Computed values

Compound, Case, Method, Remark, Initial-state O 1s binding-energy shift (relative to its element's mean in the defect-free film) [eV], Initial-state O 1s binding-energy shift (relative to the same atom without the defect) [eV]
amorphous In-Ga-Zn-O (In:Ga:Zn = 3:1:1), "O atom (bonded to 3 In; 2.83 Å from the defect) at an O vacancy holding one H (charge +1; as H on metal; the missing O was bonded to 2 In, 1 Ga and 1 Zn; nearest metals Ga at 1.9 Å, In at 2.4 Å, In at 2.5 Å, Zn at 2.6 Å and In at 3.4 Å)", DFT-r2SCAN, "not checked against measurements; a learned potential made the glass; without the cell's charged background, about 0.2 eV higher per unit of positive charge; with the core hole its sign may differ", -0.16, 0.33